First-principles data

r²SCAN run on rocksalt KF, Schottky defect finished: ΔE_f in the infinite-separation limit with full formal charges = 2.48 eV
RPA+ on r2SCAN's orbitals run on hexagonal La₂O₃, neutral O vacancy (V_O) (on the site with bonds of La 2.73, La 2.73, La 2.73, La 2.73, La 2.73, La 2.73 Å), q = 0 (remark: this method missed its lab check) finished: formation energy with respect to 1/2 O₂ in the gas phase = 6.68 eV
r²SCAN run on monoclinic ZrO₂, neutral O vacancy (V_O) (on the site with bonds of Zr 2.05, Zr 2.07, Zr 2.16 Å), q = 0 (remark: this method missed its lab check) finished: formation energy with respect to 1/2 O₂ in the gas phase = 6.55 eV
CCSD(T) embedded in RPA+ run on rhombohedral YOF, neutral F vacancy (V_F), q = 0, unpaired electrons: 1 (remark: not checked against measurements) finished: formation energy with respect to 1/2 F₂ in the gas phase = 7.03 eV
RPA+ on r2SCAN's orbitals run on polar orthorhombic HfO₂, neutral O vacancy (V_O) (on the site with bonds of Hf 2.12, Hf 2.14, Hf 2.23, Hf 2.24 Å), q = 0 (remark: this method missed its lab check) finished: formation energy with respect to 1/2 O₂ in the gas phase = 6.65 eV
r²SCAN run on garnet Al₅Y₃O₁₂, neutral O vacancy (V_O), q = 0 (remark: this method missed its lab check) finished: formation energy with respect to 1/2 O₂ in the gas phase = 6.97 eV
HSE run on rocksalt KCl, Schottky defect finished: ΔE_f in the infinite-separation limit with full formal charges = 2.13 eV
CCSD(T) embedded in RPA+ run on rutile GeO₂, neutral O vacancy (V_O), q = 0 (remark: this method missed its lab check) finished: formation energy with respect to 1/2 O₂ in the gas phase = 5.48 eV